Within HSE06-D3(BJ)//r²SCAN+rVV10, tricarbonyl(trimethylenemethane)ruthenium adsorbed on a full inhibitor layer of acetic acid (bound by AcOH + OH* → C2H3O2* + H2O; 3.4 per nm²) on amorphous SiO2 film surface with an areal OH density of 4.1/nm² (1.45 nm² surface unit cell) (remark: not checked against measurements; one patch of a glass that a learned potential made; the slab has a lower form) is found to have an E_ads of the molecule (negative = bound) of -0.64 eV. Within HSE06-D3(BJ)//r²SCAN+rVV10, the etch step (*Si)2(*SiF)GeF + HF(g) → (*Si)2GeF2 + *SiHF (HF breaking the Ge-Si dimer bond) on Si0.5Ge0.5(100)-(2×1), with one F on each dimer atom (four-coordinate germanium site, initial bond distances 1.74 Å to fluorine and 2.40, 2.41 and 2.46 Å to silicon, 1.22 nm² cell) (remark: not checked against measurements; one random arrangement of the alloy) is found to have an adsorption energy of the unreacted molecule (negative = exothermic) of -0.33 eV and a reaction energy from the separated reactants to the product of -0.60 eV. Within ωB97M-V with measured sublimation enthalpies, the reaction Ru(chd)(CO)3(g) → Ru(s) + C6H6(g) + 3 CO(g) + H2(g) (chd: 1,3-cyclohexadiene) (remark: this method missed its lab check) is found to have a heat of reaction at 298 K (ΔH) of 1.03 eV. the gas-phase reaction HfH4 + H2S → HfH3(SH) + H2 was studied in PBE0-D3(BJ) (remark: not checked against measurements; the reactants first form a complex; the barrier from the reactants' complex may be much higher), where its Δ‡H (one step, 298 K, from separated reactants) equals -36.3 kJ/mol and its ΔS^‡ of the elementary step at 298 K and 1 bar, vs. separated reactants equals -112 J/(mol K). Within ωB97M-V//ωB97X-D3(BJ), the LaCl⁺ + Cl dissociation pathway of isolated LaCl2⁺ (remark: not checked against measurements) is found to have a dissociation energy at 0 K of 4.95 eV. Within PBE0-D3(BJ)//ωB97X-D3(BJ), the gas-phase reaction MoO2Br2 + SiF(OSiH3)3 → MoO2BrF + SiBr(OSiH3)3 (second reactant: a molecular model of a fluoride; surface modeled: silica) (remark: not checked against measurements) is found to have an activation enthalpy at 298 K relative to the separated reactants on the singlet surface of 105.3 kJ/mol. Within ωB97M-V//PBE0-D3(BJ), the gas-phase reaction Ga(NEt2)3 + NH3 → Ga(NH2)(NEt2)2 + HNEt2 (remark: not checked against measurements; the saddle lies below the separated products; the reactants first form a complex; the barrier from the reactants' complex may be much higher) is found to have a Δ‡H (one step, 298 K, from separated reactants) of -5.4 kJ/mol, an apparent Gibbs free energy barrier of the single step at 298 K and 1 bar, relative to infinitely separated reactants of 46 kJ/mol, an apparent Gibbs free energy barrier of the single step at 500 K and 1 bar, relative to infinitely separated reactants of 79 kJ/mol and an apparent Gibbs free energy barrier of the single step at 700 K and 1 bar, relative to infinitely separated reactants of 112 kJ/mol. A Zn atom (bonded to 5 O; to 4 O without the defect; 3.99 Å from the defect) at an O vacancy (charge 0; the missing O was bonded to 3 In and 1 Ga; nearest metals In at 2.2 Å, Ga at 2.2 Å, In at 2.4 Å, In at 2.8 Å and In at 3.0 Å) in amorphous InGaZnO4 of low density (5.53 g/cm³) was studied in HSE06 on r²SCAN geometries (remark: such values missed their lab check; a learned potential made the glass), where its zinc-67 quadrupolar coupling C_Q equals 20.8 MHz.